Crystal & Case & Theory & Remark & I$_{IR}$ per cell (E ⊥ surface) [km/mol] \\
\hline
low-cristobalite SiO$_2$(101) (single-silanol coverage: 4.9 nm⁻²) & band of the bend of OH bonded to Si (mixed with the motion of the slab's own bonds; Si-O stretch of OH bonded to Si; the higher in wavenumber of 2 such; 5 modes per cell) at the reacting site before the step O-H* + Si(nPr)(OMe)3 → O-Si(nPr)(OMe)2* + MeOH, 1.6 nm² surface cell & DFT (PBEsol) & not checked against measurements & 97 \\